DFT results

We ran HSE06 on a nitrogen-site vacancy (V_N) in aluminum nitride (AlN) (in its lowest form at each charge) (remark: not checked against measurements) and found that its change in defect formation energy at -1.5% volumetric strain under hydrostatic deformation, charge state +1, Fermi level at the VBM is -13 meV, its change in defect formation energy at +1.5% volumetric strain under hydrostatic deformation, charge state +1, Fermi level at the VBM is 3 meV, its change in defect formation energy at -2% biaxial strain in the (001) plane for charge state +1, with the Fermi level at the VBM is -219 meV, its change in defect formation energy at +2% biaxial strain in the (001) plane for charge state +1, with the Fermi level at the VBM is 150 meV, its ΔE_form (-1% strain, uniaxial stress ∥ [100], q = +1, EF at VBM, most stable orientation) is -40 meV and its ΔE_form (+1% strain, uniaxial stress ∥ [100], q = +1, EF at VBM, most stable orientation) is 32 meV. When an interstitial fluorine atom (F_i) in bixbyite In2O3 (in its lowest form at each charge) is calculated with HSE06 (remark: the supercell may bias an open shell's anisotropy; not checked against measurements), the change in defect formation energy at -1.5% volumetric strain under hydrostatic deformation, charge state 0 is 135 meV, the change in defect formation energy at +1.5% volumetric strain under hydrostatic deformation, charge state 0 is -131 meV, the change in defect formation energy at -2% biaxial strain in the (001) plane, most favorable orientation, charge state 0 is 129 meV, the change in defect formation energy at +2% biaxial strain in the (001) plane, most favorable orientation, charge state 0 is -226 meV, the strain-induced shift in formation energy for the lowest-energy defect orientation, uniaxial stress along [110], -1% strain, q = 0 is 2 meV and the strain-induced shift in formation energy for the lowest-energy defect orientation, uniaxial stress along [110], +1% strain, q = 0 is -75 meV. We ran HSE06 on magnesium incorporated on the silicon sublattice (Mg_Si) in 4H-SiC (in its lowest form at each charge) (remark: not checked against measurements) and found that its change in defect formation energy at -1.5% volumetric strain under hydrostatic deformation, charge state -1, Fermi level at the VBM is 170 meV, its change in defect formation energy at +1.5% volumetric strain under hydrostatic deformation, charge state -1, Fermi level at the VBM is -169 meV, its change in defect formation energy at -2% biaxial strain in the (001) plane for charge state -1, with the Fermi level at the VBM is 279 meV, its change in defect formation energy at +2% biaxial strain in the (001) plane for charge state -1, with the Fermi level at the VBM is -503 meV, its ΔE_form (-1% strain, uniaxial stress ∥ [100], q = -1, EF at VBM, most stable orientation) is -18 meV and its ΔE_form (+1% strain, uniaxial stress ∥ [100], q = -1, EF at VBM, most stable orientation) is -149 meV. When chromium incorporated on the gallium sublattice (Cr_Ga) in indium gallium zinc oxide (InGaZnO4) (space group P2/m) (with its cations ordered, in its lowest form at each charge) is calculated with HSE06 (remark: the supercell may bias an open shell's anisotropy; not checked against measurements), the change in defect formation energy at -1.5% volumetric strain under hydrostatic deformation, charge state +2, Fermi level at the VBM is 74 meV, the change in defect formation energy at +1.5% volumetric strain under hydrostatic deformation, charge state +2, Fermi level at the VBM is -75 meV, the change in defect formation energy at -2% biaxial strain in the (001) plane for charge state +2, with the Fermi level at the VBM is -184 meV, the change in defect formation energy at +2% biaxial strain in the (001) plane for charge state +2, with the Fermi level at the VBM is 154 meV, the change in defect formation energy at -1% strain under uniaxial stress along [100], charge state +2, Fermi level at the VBM is 0 meV and the change in defect formation energy at +1% strain under uniaxial stress along [100], charge state +2, Fermi level at the VBM is -3 meV. We ran HSE06 on calcium incorporated on the gallium sublattice (Ca_Ga) in gallium nitride (GaN) (in its lowest form at each charge) (remark: not checked against measurements) and found that its change in defect formation energy at -1.5% volumetric strain under hydrostatic deformation, charge state +1, Fermi level at the VBM is 227 meV, its change in defect formation energy at +1.5% volumetric strain under hydrostatic deformation, charge state +1, Fermi level at the VBM is -225 meV and its ΔE_form (+1% strain, uniaxial stress ∥ [100], q = +1, EF at VBM, most stable orientation) is -66 meV. We ran PBEsol on aluminum incorporated on the cobalt sublattice (Al_Co) in ε-CoSi (remark: not checked against measurements) and found that its change in defect formation energy at -1.5% volumetric strain under hydrostatic deformation is 158 meV, its change in defect formation energy at +1.5% volumetric strain under hydrostatic deformation is -154 meV, its formation energy shift under -2% in-plane biaxial strain on (001) is 261 meV, its formation energy shift under +2% in-plane biaxial strain on (001) is -242 meV, its ΔE^f (σ ∥ [100], ε = -1%) is 46 meV and its ΔE^f (σ ∥ [100], ε = +1%) is -45 meV. When tungsten incorporated on the gallium sublattice (W_Ga) in monoclinic Ga2O3 (in its lowest form at each charge) is calculated with HSE06 (remark: the supercell may bias an open shell's anisotropy; not checked against measurements), the change in defect formation energy at -1.5% volumetric strain under hydrostatic deformation, charge state +1, Fermi level at the VBM is 95 meV, the change in defect formation energy at +1.5% volumetric strain under hydrostatic deformation, charge state +1, Fermi level at the VBM is -91 meV, the change in defect formation energy at -2% biaxial strain in the (001) plane for charge state +1, with the Fermi level at the VBM is 180 meV, the change in defect formation energy at +2% biaxial strain in the (001) plane for charge state +1, with the Fermi level at the VBM is -104 meV, the change in defect formation energy at -1% strain under uniaxial stress along [100], charge state +1, Fermi level at the VBM is 6 meV and the change in defect formation energy at +1% strain under uniaxial stress along [100], charge state +1, Fermi level at the VBM is -3 meV. When cadmium incorporated on the copper sublattice (Cd_Cu) in C16 CuAl2 is calculated with PBEsol (remark: not checked against measurements), the change in defect formation energy at -1.5% volumetric strain under hydrostatic deformation is 143 meV, the change in defect formation energy at +1.5% volumetric strain under hydrostatic deformation is -138 meV, the formation energy shift under -2% in-plane biaxial strain on (001) is 225 meV, the formation energy shift under +2% in-plane biaxial strain on (001) is -183 meV, the ΔE^f (σ ∥ [100], ε = -1%) is 34 meV and the ΔE^f (σ ∥ [100], ε = +1%) is -30 meV. When Au on Al's site in B2 RuAl (space group Pm-3m) is calculated with PBEsol (remark: not checked against measurements), the change in defect formation energy at -1.5% volumetric strain under hydrostatic deformation is 100 meV, the change in defect formation energy at +1.5% volumetric strain under hydrostatic deformation is -93 meV, the formation energy shift under -2% in-plane biaxial strain on (001) is 130 meV, the formation energy shift under +2% in-plane biaxial strain on (001) is -136 meV, the ΔE^f (σ ∥ [100], ε = -1%) is 22 meV and the ΔE^f (σ ∥ [100], ε = +1%) is -24 meV. When lanthanum incorporated on the zirconium sublattice (La_Zr) in ZrSiO4 (space group I4_1/amd) (in its lowest form at each charge) is calculated with HSE06 (remark: not checked against measurements), the change in defect formation energy at -1.5% volumetric strain under hydrostatic deformation, charge state -1, Fermi level at the VBM is 377 meV, the change in defect formation energy at +1.5% volumetric strain under hydrostatic deformation, charge state -1, Fermi level at the VBM is -368 meV, the change in defect formation energy at -2% biaxial strain in the (001) plane for charge state -1, with the Fermi level at the VBM is 689 meV, the change in defect formation energy at +2% biaxial strain in the (001) plane for charge state -1, with the Fermi level at the VBM is -603 meV, the ΔE_form (-1% strain, uniaxial stress ∥ [100], q = -1, EF at VBM, most stable orientation) is 158 meV and the ΔE_form (+1% strain, uniaxial stress ∥ [100], q = -1, EF at VBM, most stable orientation) is -150 meV. We ran HSE06 on aluminum incorporated on the zirconium sublattice (Al_Zr) in monoclinic ZrO2 (space group P2_1/c) (in its lowest form at each charge) (remark: not checked against measurements) and found that its change in defect formation energy at -1.5% volumetric strain under hydrostatic deformation, charge state -1, Fermi level at the VBM is -83 meV, its change in defect formation energy at +1.5% volumetric strain under hydrostatic deformation, charge state -1, Fermi level at the VBM is 97 meV, its change in defect formation energy at -2% biaxial strain in the (001) plane for charge state -1, with the Fermi level at the VBM is -269 meV, its change in defect formation energy at +2% biaxial strain in the (001) plane for charge state -1, with the Fermi level at the VBM is 236 meV, its change in defect formation energy at -1% strain under uniaxial stress along [100], charge state -1, Fermi level at the VBM is 3 meV and its change in defect formation energy at +1% strain under uniaxial stress along [100], charge state -1, Fermi level at the VBM is 3 meV. When an interstitial iridium atom (Ir_i) in beta-Si3N4 (space group P6_3/m) (in its lowest form at each charge) is calculated with HSE06 (remark: the supercell may bias an open shell's anisotropy; not checked against measurements), the change in defect formation energy at -1.5% volumetric strain under hydrostatic deformation, charge state +1, Fermi level at the VBM is 80 meV, the change in defect formation energy at +1.5% volumetric strain under hydrostatic deformation, charge state +1, Fermi level at the VBM is -75 meV, the change in defect formation energy at -2% biaxial strain in the (001) plane for charge state +1, with the Fermi level at the VBM is 164 meV, the change in defect formation energy at +2% biaxial strain in the (001) plane for charge state +1, with the Fermi level at the VBM is -107 meV, the ΔE_form (-1% strain, uniaxial stress ∥ [100], q = +1, EF at VBM, most stable orientation) is 22 meV and the ΔE_form (+1% strain, uniaxial stress ∥ [100], q = +1, EF at VBM, most stable orientation) is -17 meV. We ran HSE06 on C on O's site next to C on O's site in monoclinic HfO2 (space group P21/c) (in its lowest form at each charge) (remark: not checked against measurements) and found that its change in defect formation energy at -1.5% volumetric strain under hydrostatic deformation, charge state +2, Fermi level at the VBM is 52 meV, its change in defect formation energy at +1.5% volumetric strain under hydrostatic deformation, charge state +2, Fermi level at the VBM is -89 meV, its change in defect formation energy at -2% biaxial strain in the (001) plane for charge state +2, with the Fermi level at the VBM is 70 meV, its change in defect formation energy at +2% biaxial strain in the (001) plane for charge state +2, with the Fermi level at the VBM is -205 meV, its change in defect formation energy at -1% strain under uniaxial stress along [100], charge state +2, Fermi level at the VBM is 7 meV and its change in defect formation energy at +1% strain under uniaxial stress along [100], charge state +2, Fermi level at the VBM is -19 meV. When an interstitial hydrogen atom (H_i) in Ge (in its lowest form at each charge) is calculated with HSE06, the change in defect formation energy at -1.5% volumetric strain under hydrostatic deformation, charge state +1, Fermi level at the VBM is 86 meV, the change in defect formation energy at +1.5% volumetric strain under hydrostatic deformation, charge state +1, Fermi level at the VBM is -83 meV, the change in defect formation energy at -2% biaxial strain in the (001) plane, most favorable orientation, charge state +1, Fermi level at the VBM is 248 meV, the change in defect formation energy at +2% biaxial strain in the (001) plane, most favorable orientation, charge state +1, Fermi level at the VBM is 31 meV, the ΔE_form (-1% strain, uniaxial stress ∥ [110], q = +1, EF at VBM, most stable orientation) is 90 meV and the ΔE_form (+1% strain, uniaxial stress ∥ [110], q = +1, EF at VBM, most stable orientation) is -7 meV. When a substitutional iridium atom (Ir_Au) in Au is calculated with PBEsol (remark: this method missed its lab check), the change in defect formation energy at -1.5% volumetric strain under hydrostatic deformation is -53 meV, the change in defect formation energy at +1.5% volumetric strain under hydrostatic deformation is 51 meV, the formation energy shift under -2% in-plane biaxial strain on (111) is -46 meV, the formation energy shift under +2% in-plane biaxial strain on (111) is 51 meV, the ΔE^f (σ ∥ [100], ε = -1%) is -1 meV and the ΔE^f (σ ∥ [100], ε = +1%) is 2 meV. We ran HSE06 on the magnesium–boron complex (Mg_C–B_C) in diamond (C) (in its lowest form at each charge) and found that its change in defect formation energy at -1.5% volumetric strain under hydrostatic deformation, charge state -1, Fermi level at the VBM is 496 meV, its change in defect formation energy at +1.5% volumetric strain under hydrostatic deformation, charge state -1, Fermi level at the VBM is -491 meV, its change in defect formation energy at -2% biaxial strain in the (001) plane, most favorable orientation, charge state -1, Fermi level at the VBM is 969 meV, its change in defect formation energy at +2% biaxial strain in the (001) plane, most favorable orientation, charge state -1, Fermi level at the VBM is -1450 meV, its ΔE_form (-1% strain, uniaxial stress ∥ [110], q = -1, EF at VBM, most stable orientation) is 174 meV and its ΔE_form (+1% strain, uniaxial stress ∥ [110], q = -1, EF at VBM, most stable orientation) is -400 meV. We ran RPBE on a substitutional gold atom (Au_Fe) in bcc Fe (remark: this method missed its lab check) and found that its change in defect formation energy at -1.5% volumetric strain under hydrostatic deformation is 212 meV, its change in defect formation energy at +1.5% volumetric strain under hydrostatic deformation is -208 meV, its formation energy shift under -2% in-plane biaxial strain on (110) is 338 meV, its formation energy shift under +2% in-plane biaxial strain on (110) is -296 meV, its ΔE^f (σ ∥ [100], ε = -1%) is 42 meV and its ΔE^f (σ ∥ [100], ε = +1%) is -42 meV. When the copper–boron complex (Cu_i–B_Si) in quartz (SiO2) (space group P3_221) (in its lowest form at each charge) is calculated with HSE06 (remark: not checked against measurements), the change in defect formation energy at -1.5% volumetric strain under hydrostatic deformation, charge state 0 is -16 meV, the change in defect formation energy at +1.5% volumetric strain under hydrostatic deformation, charge state 0 is 18 meV, the E_form(ε_biax = -2%) − E_form(ε_biax = 0), (001) plane, q = 0 is -1 meV, the E_form(ε_biax = +2%) − E_form(ε_biax = 0), (001) plane, q = 0 is 16 meV, the strain-induced shift in formation energy for the lowest-energy defect orientation, uniaxial stress along [100], -1% strain, q = 0 is -16 meV and the strain-induced shift in formation energy for the lowest-energy defect orientation, uniaxial stress along [100], +1% strain, q = 0 is -17 meV. When a substitutional rhenium atom (Re_W) in W is calculated with PBEsol (remark: this method missed its lab check), the change in defect formation energy at -1.5% volumetric strain under hydrostatic deformation is -33 meV, the change in defect formation energy at +1.5% volumetric strain under hydrostatic deformation is 32 meV, the formation energy shift under -2% in-plane biaxial strain on (110) is -57 meV, the formation energy shift under +2% in-plane biaxial strain on (110) is 47 meV, the ΔE^f (σ ∥ [100], ε = -1%) is -12 meV and the ΔE^f (σ ∥ [100], ε = +1%) is 7 meV. When the vacancy–oxygen complex (V_B–O_N) in c-BN (in its lowest form at each charge) is calculated with HSE06 (remark: not checked against measurements), the change in defect formation energy at -1.5% volumetric strain under hydrostatic deformation, charge state 0 is 20 meV, the change in defect formation energy at +1.5% volumetric strain under hydrostatic deformation, charge state 0 is -30 meV, the change in defect formation energy at -2% biaxial strain in the (001) plane, most favorable orientation, charge state 0 is -13 meV, the change in defect formation energy at +2% biaxial strain in the (001) plane, most favorable orientation, charge state 0 is -109 meV, the strain-induced shift in formation energy for the lowest-energy defect orientation, uniaxial stress along [110], -1% strain, q = 0 is -25 meV and the strain-induced shift in formation energy for the lowest-energy defect orientation, uniaxial stress along [110], +1% strain, q = 0 is -47 meV. We ran PBEsol on indium incorporated on the nickel sublattice (In_Ni) in MnP-type NiSi (remark: not checked against measurements) and found that its change in defect formation energy at -1.5% volumetric strain under hydrostatic deformation is 251 meV, its change in defect formation energy at +1.5% volumetric strain under hydrostatic deformation is -244 meV, its formation energy shift under -2% in-plane biaxial strain on (001) is 444 meV, its formation energy shift under +2% in-plane biaxial strain on (001) is -436 meV, its ΔE^f (σ ∥ [100], ε = -1%) is 45 meV and its ΔE^f (σ ∥ [100], ε = +1%) is -47 meV. When B on Si's site next to a vacancy of Si in zinc-blende SiGe (space group F-43m) (an ordered alloy, in its lowest form at each charge) is calculated with HSE06 (remark: not checked against measurements), the change in defect formation energy at -1.5% volumetric strain under hydrostatic deformation, charge state 0 is -209 meV, the change in defect formation energy at +1.5% volumetric strain under hydrostatic deformation, charge state 0 is 180 meV, the change in defect formation energy at -2% biaxial strain in the (001) plane, most favorable orientation, charge state 0 is -536 meV, the strain-induced shift in formation energy for the lowest-energy defect orientation, uniaxial stress along [110], -1% strain, q = 0 is -174 meV and the strain-induced shift in formation energy for the lowest-energy defect orientation, uniaxial stress along [110], +1% strain, q = 0 is 29 meV. We ran HSE06 on zirconium incorporated on the magnesium sublattice (Zr_Mg) in magnesium oxide (MgO) (in its lowest form at each charge) (remark: the supercell may bias an open shell's anisotropy; not checked against measurements) and found that its change in defect formation energy at -1.5% volumetric strain under hydrostatic deformation, charge state +1, Fermi level at the VBM is 149 meV, its change in defect formation energy at +1.5% volumetric strain under hydrostatic deformation, charge state +1, Fermi level at the VBM is -141 meV, its change in defect formation energy at -2% biaxial strain in the (001) plane, most favorable orientation, charge state +1, Fermi level at the VBM is 319 meV, its change in defect formation energy at +2% biaxial strain in the (001) plane, most favorable orientation, charge state +1, Fermi level at the VBM is -268 meV, its ΔE_form (-1% strain, uniaxial stress ∥ [110], q = +1, EF at VBM, most stable orientation) is 89 meV and its ΔE_form (+1% strain, uniaxial stress ∥ [110], q = +1, EF at VBM, most stable orientation) is -34 meV. We ran HSE06 on F on O's site next to Na on Zn's site in wurtzite ZnO (space group P63mc) (in its lowest form at each charge) (remark: not checked against measurements) and found that its change in defect formation energy at -1.5% volumetric strain under hydrostatic deformation, charge state 0 is 108 meV, its change in defect formation energy at +1.5% volumetric strain under hydrostatic deformation, charge state 0 is -110 meV, its E_form(ε_biax = -2%) − E_form(ε_biax = 0), (001) plane, q = 0 is 164 meV, its E_form(ε_biax = +2%) − E_form(ε_biax = 0), (001) plane, q = 0 is -205 meV, its strain-induced shift in formation energy for the lowest-energy defect orientation, uniaxial stress along [100], -1% strain, q = 0 is 21 meV and its strain-induced shift in formation energy for the lowest-energy defect orientation, uniaxial stress along [100], +1% strain, q = 0 is -29 meV. We ran PBEsol on tungsten incorporated on the titanium sublattice (W_Ti) in titanium nitride (TiN) (remark: not checked against measurements) and found that its change in defect formation energy at -1.5% volumetric strain under hydrostatic deformation is 36 meV, its change in defect formation energy at +1.5% volumetric strain under hydrostatic deformation is -31 meV, its formation energy shift under -2% in-plane biaxial strain on (001) is 95 meV, its formation energy shift under +2% in-plane biaxial strain on (001) is -55 meV, its ΔE^f (σ ∥ [100], ε = -1%) is 17 meV and its ΔE^f (σ ∥ [100], ε = +1%) is -12 meV. When interstitial Mn in diamond cubic Si (space group Fd-3m) (in its lowest form at each charge) is calculated with HSE06, the change in defect formation energy at -1.5% volumetric strain under hydrostatic deformation, charge state +1, Fermi level at the VBM is 68 meV, the change in defect formation energy at +1.5% volumetric strain under hydrostatic deformation, charge state +1, Fermi level at the VBM is -65 meV, the change in defect formation energy at -2% biaxial strain in the (001) plane, most favorable orientation, charge state +1, Fermi level at the VBM is 183 meV, the change in defect formation energy at +2% biaxial strain in the (001) plane, most favorable orientation, charge state +1, Fermi level at the VBM is 23 meV, the ΔE_form (-1% strain, uniaxial stress ∥ [110], q = +1, EF at VBM, most stable orientation) is 93 meV and the ΔE_form (+1% strain, uniaxial stress ∥ [110], q = +1, EF at VBM, most stable orientation) is 8 meV. When the vacancy–aluminum complex (V_O–Al_La) in hexagonal La2O3 (space group P-3m1) (in its lowest form at each charge) is calculated with HSE06 (remark: not checked against measurements), the change in defect formation energy at -1.5% volumetric strain under hydrostatic deformation, charge state +2, Fermi level at the VBM is -26 meV, the change in defect formation energy at +1.5% volumetric strain under hydrostatic deformation, charge state +2, Fermi level at the VBM is 0 meV, the change in defect formation energy at -2% biaxial strain in the (001) plane for charge state +2, with the Fermi level at the VBM is -446 meV, the ΔE_form (-1% strain, uniaxial stress ∥ [100], q = +2, EF at VBM, most stable orientation) is -4 meV and the ΔE_form (+1% strain, uniaxial stress ∥ [100], q = +2, EF at VBM, most stable orientation) is 6 meV. When nitrogen incorporated on the oxygen sublattice (N_O) in cubic Y2O3 (in its lowest form at each charge) is calculated with HSE06 (remark: the supercell may bias an open shell's anisotropy; not checked against measurements), the change in defect formation energy at -1.5% volumetric strain under hydrostatic deformation, charge state +2, Fermi level at the VBM is 76 meV, the change in defect formation energy at +1.5% volumetric strain under hydrostatic deformation, charge state +2, Fermi level at the VBM is -80 meV, the change in defect formation energy at -2% biaxial strain in the (001) plane, most favorable orientation, charge state +2, Fermi level at the VBM is -86 meV, the change in defect formation energy at +2% biaxial strain in the (001) plane, most favorable orientation, charge state +2, Fermi level at the VBM is -148 meV, the ΔE_form (-1% strain, uniaxial stress ∥ [110], q = +2, EF at VBM, most stable orientation) is -45 meV and the ΔE_form (+1% strain, uniaxial stress ∥ [110], q = +2, EF at VBM, most stable orientation) is -45 meV. We ran HSE06 on chromium incorporated on the silicon sublattice (Cr_Si) in Si2N2O (space group Cmc2_1) (in its lowest form at each charge) (remark: the supercell may bias an open shell's anisotropy; not checked against measurements) and found that its change in defect formation energy at -1.5% volumetric strain under hydrostatic deformation, charge state 0 is 66 meV, its change in defect formation energy at +1.5% volumetric strain under hydrostatic deformation, charge state 0 is -76 meV, its E_form(ε_biax = -2%) − E_form(ε_biax = 0), (001) plane, q = 0 is 156 meV, its E_form(ε_biax = +2%) − E_form(ε_biax = 0), (001) plane, q = 0 is -244 meV, its strain-induced shift in formation energy for charge state q = 0, uniaxial stress along [100], ε = -1% is 56 meV and its strain-induced shift in formation energy for charge state q = 0, uniaxial stress along [100], ε = +1% is -62 meV. When the oxygen–carbon complex (O_i–C_Al) in sapphire (Al2O3) (in its lowest form at each charge) is calculated with HSE06 (remark: not checked against measurements), the change in defect formation energy at -1.5% volumetric strain under hydrostatic deformation, charge state +1, Fermi level at the VBM is 230 meV, the change in defect formation energy at +1.5% volumetric strain under hydrostatic deformation, charge state +1, Fermi level at the VBM is -236 meV, the change in defect formation energy at -2% biaxial strain in the (001) plane for charge state +1, with the Fermi level at the VBM is 721 meV, the change in defect formation energy at +2% biaxial strain in the (001) plane for charge state +1, with the Fermi level at the VBM is -551 meV, the ΔE_form (-1% strain, uniaxial stress ∥ [100], q = +1, EF at VBM, most stable orientation) is 108 meV and the ΔE_form (+1% strain, uniaxial stress ∥ [100], q = +1, EF at VBM, most stable orientation) is -138 meV. We ran HSE06 on the hydrogen–magnesium complex (H_i–Mg_Hf) in ordered Hf0.5Zr0.5O2 (space group Pc) (an ordered alloy, in its lowest form at each charge) (remark: not checked against measurements) and found that its change in defect formation energy at -1.5% volumetric strain under hydrostatic deformation, charge state -1, Fermi level at the VBM is 36 meV, its change in defect formation energy at +1.5% volumetric strain under hydrostatic deformation, charge state -1, Fermi level at the VBM is -43 meV, its change in defect formation energy at -2% biaxial strain in the (001) plane for charge state -1, with the Fermi level at the VBM is -29 meV, its change in defect formation energy at +2% biaxial strain in the (001) plane for charge state -1, with the Fermi level at the VBM is -41 meV, its change in defect formation energy at -1% strain under uniaxial stress along [100], charge state -1, Fermi level at the VBM is -18 meV and its change in defect formation energy at +1% strain under uniaxial stress along [100], charge state -1, Fermi level at the VBM is 10 meV. When N on P's site next to a vacancy of In in zinc-blende InP (space group F-43m) (in its lowest form at each charge) is calculated with HSE06, the change in defect formation energy at -1.5% volumetric strain under hydrostatic deformation, charge state -3, Fermi level at the VBM is -225 meV, the change in defect formation energy at +1.5% volumetric strain under hydrostatic deformation, charge state -3, Fermi level at the VBM is 195 meV, the change in defect formation energy at -2% biaxial strain in the (001) plane, most favorable orientation, charge state -3, Fermi level at the VBM is -533 meV, the change in defect formation energy at +2% biaxial strain in the (001) plane, most favorable orientation, charge state -3, Fermi level at the VBM is -168 meV, the ΔE_form (-1% strain, uniaxial stress ∥ [110], q = -3, EF at VBM, most stable orientation) is -243 meV and the ΔE_form (+1% strain, uniaxial stress ∥ [110], q = -3, EF at VBM, most stable orientation) is -58 meV.